Computed values

Crystal & Symmetry & Case & expt. & Method & Result \\
\hline
orthorhombic AgScBr4 & Cmmm & (100) slab & - & r²SCAN & valence band maximum below the vacuum level 6.27 eV \\
rock-salt ytterbium monosulfide & - & - & optical gap 0.98 eV (optical spectroscopy) & r²SCAN+rVV10 & calculated band-gap energy 0.00 eV \\
orthorhombic Fe2SiB2 & Cmmm & - & - & r²SCAN & maximum atomic magnetic moment μ_max 1.38 μB; saturation magnetisation μ_0M_s 0.73 T; absolute spin polarisation at the Fermi level 11 %; energy advantage of parallel spin alignment over the best alternative arrangement 30 meV per magnetic atom \\
orthorhombic CaYNi4Si4 & Cmmm & (010) slab, slab: large & - & r²SCAN & r²SCAN ΔE_ads(N) -1.49 eV \\